Compound  Space group  Method  Result
monoclinic Co₂ZnCl₆  C2/c  r²SCAN+U+rVV10  avg. Bader vol. (Zn) 12.3 Å³; avg. Bader vol. (Co) 12.6 Å³; avg. Bader vol. (Cl) 30.5 Å³
PdRuTe4  P21/c  DFT-r2SCAN  avg. Bader vol. (Pd) 18.8 Å³; avg. Bader vol. (Ru) 17.8 Å³; avg. Bader vol. (Te) 26.2 Å³
trigonal NpMnKO₆  P312  r²SCAN+U  avg. Bader vol. (K) 20.7 Å³; avg. Bader vol. (Mn) 6.8 Å³; avg. Bader vol. (Np) 13.6 Å³; avg. Bader vol. (O) 15.8 Å³
tetragonal AuIrSr₂N  P4/mmm  DFT-r2SCAN  avg. Bader vol. (Sr) 18.2 Å³; avg. Bader vol. (Ir) 27.1 Å³; avg. Bader vol. (Au) 34.4 Å³; avg. Bader vol. (N) 12.4 Å³